## Ca2AuGa3 [Cm]
PBEsol results
remark: without LO-TO splitting
highest Γ-point phonon frequency: 213 cm⁻¹